formula, case, functional, remark, result
interstitially incorporated Au in amorphous Ta36Si14N50, "relaxed from the largest voids, site-averaged", PBEsol on r2SCAN geometries, "the same calculation in r2SCAN missed its lab check; a learned potential made the glass; the glass settled further at some sites; other atoms move most in some hops; an estimate, as the glass settled further at some sites; single hops understate the barrier to diffusion", solution energy at the easiest hop's saddle (against bulk Au) 2.37 eV
interstitially incorporated Na in amorphous NbN, "relaxed from the largest voids, site-averaged", DFT (r2SCAN), "this method missed its lab check; a learned potential made the glass; an estimate, as the glass settled further at some sites; the glass settled further at some sites; single hops understate the barrier to diffusion", solution energy at the easiest hop's saddle (against bulk Na) 2.75 eV
interstitially incorporated P in amorphous Ti37Al27C36, "relaxed from the largest voids, site-averaged", RPBE on r2SCAN geometries, "the same calculation in r2SCAN missed its lab check; a learned potential made the glass; an estimate, as the glass settled further at some sites; single hops understate the barrier to diffusion", solution energy at the easiest hop's saddle (against bulk P) 0.60 eV
interstitially incorporated Bi in amorphous Ni55W45, "relaxed from the largest voids, site-averaged", PBEsol on r2SCAN geometries, not checked against measurements; a learned potential made the glass; other atoms move most in some hops, solution energy at the easiest hop's saddle (against bulk Bi) 3.97 eV